Computed values

r²SCAN+rVV10 run on C10H8Cl2HgN2S2 in C2/c finished: electron m* (∥ b) = 5.1 mₑ, electron effective mass along [101] = 7.3 mₑ, effective electron mass at 9° to the [10−1] direction = 7.6 mₑ
r²SCAN run on Zr4Cu3Au in Pmm2 finished: bulk modulus (K) = 126 GPa
r²SCAN run on Zr2Ru12P7 in P-6 finished: Zr 4d PDOS at EF (states/eV/Zr atom) = 0.13, Ru 4d PDOS at EF (states/eV/Ru atom) = 0.17, P 3p PDOS at EF (states/eV/P atom) = 0.031
r²SCAN run on Cu2NiSn3S8 in R-3m finished: incompressibility = 82 GPa